Calculated properties

amorphous InGaZnO_x (In/Ga/Zn molar ratio 1/1/2), Ga atom (bonded to 4 O at 1.83 to 1.89 Å), non-defective cell, melt-quench realization 5 by r2SCAN with semicore states (remark: such values missed their lab check; a learned potential made the glass) → ⁷¹Ga quadrupolar coupling constant C_Q -22.6 MHz